crystal & symmetry & case & functional & remark & result \\
\hline
AlTa2 & #63 & - & DFT-r2SCAN & - & cell volume per atom 17 Å³ per atom \\
CaPbF6 & R-3 & - & GW (G₀W₀@HSE06) & - & theoretical band gap Eg 8.1 eV \\
LiCuInGaTe4 & I-4 & - & DFT-PBEsol & doubtful & ε∞ (isotropic average) 10.62; direction-averaged n(0) 3.259 \\
ordered Ge0.5Si3.5C & #160 & at 2 GPa & DFT-PBEsol & - & DOS near EF (about ±0.2 eV) 0.125 states/eV per atom \\